Calculated properties

DD-PBE0 on HSE06 geometries gives the complex formed by a hafnium atom occupying an aluminum lattice site and an oxygen atom occupying a nitrogen lattice site (Hf_Al–O_N) in wurtzite AlN (charge -1, spin 1/2, about Cs symmetry, nucleus: Al with 3 N at 1.94 to 1.96 Å, 2.7 Å from the atom with the most spin) a quadrupole coupling constant CQ(²⁷Al) of -10.9 MHz and a net unpaired spin inside the atomic Voronoi polyhedron of 0.111 electrons.
DFT-r2SCAN gives cleavage on the (0001) plane of InGaZnO4 (space group R3m) (cation-ordered R3m structure, cut between atomic planes 1.96 Å apart, with O outermost on one side and Ga and O on the other) (remark: on a k-mesh that may miss the band edges) a theoretical Eg with the two halves rigidly pulled apart by 0.15 Å of 1.36 eV, a theoretical Eg with the two halves rigidly pulled apart by 0.3 Å of 0.93 eV, a theoretical Eg with the two halves rigidly pulled apart by 0.45 Å of 0.49 eV, a theoretical Eg with the two halves rigidly pulled apart by 0.5 Å of 0.34 eV, a theoretical Eg with the two halves rigidly pulled apart by 0.6 Å of 0.11 eV and a theoretical Eg with the two halves rigidly pulled apart by 0.8 Å of 0.00 eV.
r²SCAN+rVV10 predicts that the reaction As-Se + H2 → As-H + H-Se of one molecule with one As-Se bond in amorphous As2Se3 (at one 2.44 Å bond picked for a low transition state, with the attacked As bonded to 3 Se, and the leaving Se to 2 As at an angle of 84° to the bond, with the molecule beside it, before it reacts) (remark: a learned potential made the glass) has a Bader charge on the attacked As atom of 0.55 e, an atoms-in-molecules (AIM) net charge of the leaving selenium of -0.36 e, a Bader effective charge of the attacking H atom from the molecule of -0.03 e and a net Bader charge on the transferring H of 0.00 e.
DFT-r2SCAN predicts that an O atom (bonded to 3 In and 1 Zn; 3.84 Å from the defect) at interstitial H (charge +1; as a hydroxyl; nearest metals Zn at 2.5 Å, In at 2.5 Å, In at 2.8 Å, In at 2.9 Å and Ga at 2.9 Å) in amorphous oxide with a metal composition of In:Ga:Zn = 3:1:2 (remark: such values missed their lab check; a learned potential made the glass) has a ¹⁷O quadrupole coupling constant (C_Q) of 4.69 MHz and an EFG asymmetry parameter η of 0.51.
r²SCAN+rVV10 predicts that a single Cr adatom on θ-TaN(0001), with a full layer of NH in the places of the next N (remark: this method missed its lab check on metal adatoms; the program warned about an electronic state; the slab's magnetism may be an artefact; an idealized termination) has an atomic adsorption energy with respect to the isolated atom (negative means binding) of -2.419 eV.
HSE06 ΔSCF on r²SCAN geometries predicts that a Ga atom (with a share of the trapped electrons; neighbours O at 1.90, 1.90 and 2.00 Å; nearest metal Ga at 2.55 Å; 1.46 Å from the defect) at an O vacancy (charge 0; the missing O was bonded to 1 In and 2 Ga; nearest metals Ga at 1.5 Å, Ga at 1.7 Å, In at 2.3 Å, In at 3.5 Å and In at 3.6 Å) in amorphous indium gallium oxide with an atomic In:Ga ratio of 1:1 (remark: not checked against measurements; a learned potential made the glass) has a Ga 2p core-level shift (CLS) from the mean Ga binding energy in the pristine film of -0.64 eV.
r²SCAN+rVV10 gives the band of the O-H stretch of weakly hydrogen-bonded OH bonded to Si (the higher in wavenumber of 2 such; 2 modes per cell) at the reacting site before the step O-H* + GaMe3 → O-GaMe2* + CH4 on α-cristobalite SiO2(101) with 4.9 single silanols per nm² (1.6 nm² cell) (remark: not checked against measurements) an infrared intensity per cell for polarization perpendicular to the surface of 8.9 km/mol.
HISS predicts that Si on Al's site next to interstitial H in alpha-Al2O3 (space group R-3c) (net spin 0 μB at charge 0 and 1 μB at charge -1) (remark: such barriers missed their lab check, and real ones can be far lower) has a Marcus electron-capture barrier, q = 0 of 0.01 eV.